thorium hexaboride (ThB₆) (space group Pm3̄m, cubic), -0.8% (001) biaxial strain by MACE-MPA-0 (machine-learned potential) => ΔE vs. the undeformed cell 1.945 meV/atom, ⟨σ∥⟩ (tension positive) -4.027 GPa
W₃MoO₁₂ (space group Pmm2, orthorhombic), under uniaxial strain of -3% in the [010] direction by HSE06 (remark: doubtful: it includes the strain energy of another functional's geometry) => ΔE vs. the undeformed cell 5.060 meV/atom
NaLiAu2Ge2 (space group Imm2), +1.6% biaxial strain in the (100) plane by PET-OMat-S (machine-learned potential) => ΔE vs. the undeformed cell 2.023 meV/atom, ⟨σ∥⟩ (tension positive) 0.819 GPa
CrO3 (space group Ama2), +1.5% uniaxial strain along [001] by LDA => ΔE vs. the undeformed cell 0.106 meV/atom, uniaxial tensile stress (negative in compression) 0.226 GPa
NaY₂CuS₄ (space group Cmcm, orthorhombic), under uniaxial strain of +1.5% in the [001] direction by r2SCAN => ΔE vs. the undeformed cell 1.331 meV/atom, uniaxial tensile stress (negative in compression) 1.312 GPa
defect chalcopyrite zinc indium selenide, -2% (001) biaxial strain by PBEsol => ΔE vs. the undeformed cell 3.702 meV/atom, ⟨σ∥⟩ (tension positive) -1.152 GPa
Ni₉Al₃C (space group P4/mmm, tetragonal), -2.4% (001) biaxial strain by PBE => ΔE vs. the undeformed cell 10.28 meV/atom, ⟨σ∥⟩ (tension positive) -6.302 GPa
potassium metaantimonate (KSbO₃) (space group Pnma, orthorhombic), +1.2% (100) biaxial strain by PET-OMAD-S (machine-learned potential) (remark: doubtful) => ΔE vs. the undeformed cell 3.490 meV/atom, ⟨σ∥⟩ (tension positive) 3.597 GPa
Hf₄CN₂ (space group I4̄m2, tetragonal), -2.4% equibiaxial strain in (100), other strain components zero by PBEsol (remark: doubtful) => ΔE vs. the undeformed cell 27.72 meV/atom
Cd₂ZnS₂Se (space group Imm2, orthorhombic), -2.4% equibiaxial strain in (010), other strain components zero by LDA => ΔE vs. the undeformed cell 13.41 meV/atom, ⟨σ∥⟩ (tension positive) -4.011 GPa
6H-carborundum (space group P6₃mc, hexagonal), +1% (0001) biaxial strain by Tersoff (force field) => ΔE vs. the undeformed cell 3.564 meV/atom, ⟨σ∥⟩ (tension positive) 5.740 GPa
WS2, sheet, -0.5% uniaxial strain along a shortest lattice vector by GFN1-xTB (tight binding) => ΔE vs. the undeformed cell 0.267 meV/atom, uniaxial membrane stress (negative in compression) -0.579 N/m
Pd₂TeSe₃ (space group P2₁, monoclinic), -2.25% (010) biaxial strain by MACE-MPA-0 (machine-learned potential) => ΔE vs. the undeformed cell 5.286 meV/atom, ⟨σ∥⟩ (tension positive) -1.536 GPa
Ca₂WMoO₈ (space group C2, monoclinic), under uniaxial strain of -3.6% in the [010] direction, other dimensions fixed by PET-MAD-S 1.6+D3(BJ) (machine-learned potential) => ΔE vs. the undeformed cell 3.464 meV/atom, uniaxial tensile stress (negative in compression) -1.995 GPa
ZrW2 (space group Fd-3m), -1.2% uniaxial strain along [111] by PET-MAD-S 1.6 (machine-learned potential) => ΔE vs. the undeformed cell 2.124 meV/atom, uniaxial tensile stress (negative in compression) -3.102 GPa
KNaBi₂Hf₄O₁₂ (space group Pmm2, orthorhombic), +1% (100) biaxial strain by PBEsol (remark: doubtful) => ΔE vs. the undeformed cell 2.021 meV/atom